Computed values

HSE06@PBE predicts that a Si-for-C substitution (Si_{C}) in CaCdC2O6 (R-3) (1 out of 8) has a calculated widest gap near the Fermi level of 5.165 eV and a calculated gap between filled and empty levels of 5.165 eV.

PBE gives the (11-20) surface of delafossite CuInO2 (R-3m) (6.7 Å film) an ionization energy of 4.77 eV.

PBE predicts that the (100) surface of Sc2InN3 (C2/m) (6.8 Å film) (remark: doubtful: it includes the strain energy of another functional's geometry) has a surface energy of 0.88 J/m2.

PET-OMat-S+D3(BJ) (machine-learned potential) predicts that a sheet of In5GaTe3Se3 (Cm) (1 layer) has an energy of formation of -0.31 eV/atom.

PBE gives bronze-phase TiO2 (100) (d_slab = 11.8 Å) a surface energy of 0.68 J/m2. When TiO2 (rutile, P42/mnm) is measured, the mean surface energy is 2.2 J/m² (calorimetry).

r2SCAN gives a neutral P-on-As antisite (P_{As}) (site 3 of 3) in ordered CaBe2As1.5P0.5 (P1) (50 atoms per supercell) a mean outward shift of the defect site's first shell of neighbours of -0.065 Å and a largest shift of a host atom of 0.066 Å.

HSE06 predicts that a sheet of Zr4S4TeSe3 has an electron affinity of 5.03 eV.

PBE+D3(BJ) predicts that a sheet of TaMoSe4 (C2/m) (1 layer) has an energy of formation of -0.61 eV/atom.

PBEsol gives the (010) surface of Sb4Te5Se (Cm) (8.5 Å film) an electron affinity of 4.10 eV.

r2SCAN gives the (110) surface of zinc-blende InP (F-43m) (12.5 Å film) an ionization energy of 5.42 eV. Experiment gives it an ionisation energy of 5.77 eV (single crystal, (110) face, 1x1 surface).

PBEsol predicts that a neutral Sc-on-Y antisite (Sc_{Y}) in Y2Sc2InN5 (C2/m) (30 atoms per supercell) has a mean outward shift of the defect site's first shell of neighbours of -0.071 Å and a largest shift of a host atom of 0.079 Å.

LDA predicts that GeSi3C3Sn (11-20) (R3m) (d_slab = 8.4 Å) (remark: doubtful: the gap is so narrow that the bands may be crossed or inverted) has a calculated smallest direct gap of 0.164 eV.

vdW-DF-cx gives the (101) surface of Zr2Si (I4/mcm) (4.1 Å film) a work function of 3.12 eV.

r²SCAN+D3(BJ) gives a 2D form of gamma-GaSe (R3m) (number of layers: 3) a cleavage energy of 0.26 J/m2.

PBE gives InS (010) (Pnnm) (d_slab = 5.3 Å) a mean distance to the nearest neighbour of 2.651 Å, a distance between the film's outermost nuclei of 2.747 Å and a shortest distance between two atoms of 2.651 Å.

HSE06@PBE gives the (11-20) surface of GaAlN2 (P3m1) (9.4 Å film) a calculated smallest direct gap of 3.719 eV.